DFT results

NbW$_2$Ir$_3$ (space group P4/mmm, No. 123) by PET-OMat-S (machine-learned potential) (remark: without LO-TO splitting) → highest Γ-point phonon frequency 216 cm⁻¹
Cu$_2$CdSiSe$_2$Te$_2$ (space group C2, No. 5) by LDA (remark: without LO-TO splitting) → highest Γ-point phonon frequency 385 cm⁻¹
Ag$_3$PdCu$_2$Sn$_2$ (space group Amm2, No. 38) by SevenNet-0 (machine-learned potential) (remark: without LO-TO splitting) → highest Γ-point phonon frequency 168 cm⁻¹
KLaIn$_2$Br$_6$ (space group R3, No. 146) by PET-OMat-S (machine-learned potential) (remark: without LO-TO splitting) → highest Γ-point phonon frequency 147 cm⁻¹